compound	symmetry	case	method	remark	result
Re2C	P63/mmc	Ag_Re, 6.25% Ag doping	r2SCAN	-	density of states within about 0.4 eV of the Fermi level 0.343 states/eV per atom
Sn2S2SeTe	P3m1	neutral V_Te, 24-atom supercell	r²SCAN+D3(BJ)	-	density of states within about 0.4 eV of the Fermi level 0.279 states/eV per atom
HfNbZr2Ti2N6	Pm	Sn_Zr (site 1 of 2), on 1 of 4 sublattice sites	r2SCAN	-	density of states within about 0.4 eV of the Fermi level 0.386 states/eV per atom
TiMo3Al3	R3	Zr_Ti, on 1 of 5 sublattice sites	PBE	-	density of states within about 0.4 eV of the Fermi level 0.793 states/eV per atom
B20 PtAl	P213	Zn substituting for Al, 1 in 16	PBE	doubtful	density of states within about 0.4 eV of the Fermi level 0.244 states/eV per atom
rock-salt InN	Fm-3m	-	revPBE	-	density of states within about 0.4 eV of the Fermi level 0.018 states/eV per atom
SnGe6Si	P3m1	-	GFN1-xTB (tight binding)	-	density of states within about 0.4 eV of the Fermi level 0.091 states/eV per atom
L10 PdAu	-	-	PBE	doubtful	density of states within about 0.4 eV of the Fermi level 0.742 states/eV per atom; energy of mixing from Pd and Au in the Fm-3m structure -68.98 meV/atom
In2Fe2CSe	P4mm	S_Se, on 1 of 4 sublattice sites	PBEsol	-	density of states within about 0.4 eV of the Fermi level 0.571 states/eV per atom
O3-NaTiO2	-	-	PBEsol	-	density of states within about 0.4 eV of the Fermi level 0.488 states/eV per atom
TiNbCN	P4/mmm	neutral V_Ti, 32-atom supercell	AM05	-	density of states within about 0.4 eV of the Fermi level 0.370 states/eV per atom
hcp copper	-	neutral H_i, 36-atom supercell	PBEsol	-	density of states within about 0.4 eV of the Fermi level 0.304 states/eV per atom
BaSrCoNiO5	Pmmm	-	PBEsol	-	density of states within about 0.4 eV of the Fermi level 0.700 states/eV per atom; spin polarisation near the Fermi level -78.77 %; largest spin moment on one atom 2.365 μB
AlB2-type yttrium diboride	-	C_B, 6.25% C doping	PW91	-	density of states within about 0.4 eV of the Fermi level 0.310 states/eV per atom
Co3Pd	P-6m2	Pt_Pd, 11.1% Pt doping	PBEsol	-	density of states within about 0.4 eV of the Fermi level 0.988 states/eV per atom; spin polarisation near the Fermi level -59.92 %; net spin moment of the cell 47.95 μB; largest spin moment on one atom 1.737 μB
MnFePtNi5	Immm	-	PBEsol	-	density of states within about 0.4 eV of the Fermi level 0.863 states/eV per atom; spin polarisation near the Fermi level -23.27 %; largest spin moment on one atom 3.144 μB
TiNb2Mo2N5	P3m1	neutral V_Nb (site 1 of 2), 40-atom supercell	r2SCAN	-	density of states within about 0.4 eV of the Fermi level 0.371 states/eV per atom
MnFePtNi	P4mm	-	r2SCAN	-	density of states within about 0.4 eV of the Fermi level 0.567 states/eV per atom; spin polarisation near the Fermi level -44.53 %; largest spin moment on one atom 3.685 μB
ZrTaAlC	P-3m1	Pb_Al, 25% Pb doping	PBE	-	density of states within about 0.4 eV of the Fermi level 0.397 states/eV per atom
CaCu5-type YCu5	-	neutral V_Cu (8-fold site), 36-atom supercell	LDA	-	density of states within about 0.4 eV of the Fermi level 0.509 states/eV per atom
TiMoAl6	C2/m	neutral Mo_Al (next to 8 Al, 1 Mo and 3 Ti), 24-atom supercell	TPSS	-	density of states within about 0.4 eV of the Fermi level 0.447 states/eV per atom
NbTi3C4	R-3m	-	LDA	-	density of states within about 0.4 eV of the Fermi level 0.256 states/eV per atom
Zn3Al5	P2/m	Ga_Zn (next to 8 Al and 4 Zn), on 1 of 12 sublattice sites	r2SCAN	doubtful: the k-mesh, or the interpolation on it, may be too coarse	density of states within about 0.4 eV of the Fermi level 0.306 states/eV per atom
Ti3HfCN3	R3m	-	PBE	-	density of states within about 0.4 eV of the Fermi level 0.361 states/eV per atom
β-molybdenum ditelluride	-	As_Te (site 2 of 4), 12.5% As doping	r²SCAN+D3(BJ)	-	density of states within about 0.4 eV of the Fermi level 0.355 states/eV per atom
ThCr2Si2-type LaPd2As2	-	neutral V_Pd, 25-atom supercell	r²SCAN+rVV10	-	density of states within about 0.4 eV of the Fermi level 0.342 states/eV per atom
tungsten	Im-3m	-	PBE	-	density of states within about 0.4 eV of the Fermi level 0.474 states/eV per atom
SnGe	P63mc	-	PBE	-	density of states within about 0.4 eV of the Fermi level 0.077 states/eV per atom
TaNbN2	Pmm2	under -1% of biaxial strain in the (010) plane ({11-20} on the underlying hexagonal axes)	LDA	-	density of states within about 0.4 eV of the Fermi level 0.101 states/eV per atom
Mg6AlSn	P-6m2	Cd_Mg (site 2 of 2), on 1 of 18 sublattice sites	r2SCAN	-	density of states within about 0.4 eV of the Fermi level 0.387 states/eV per atom
Hf2ZrTiN4	P2/m	-	WC	-	density of states within about 0.4 eV of the Fermi level 0.366 states/eV per atom
TiPdSi2	Pmc21	-	r2SCAN	-	density of states within about 0.4 eV of the Fermi level 0.426 states/eV per atom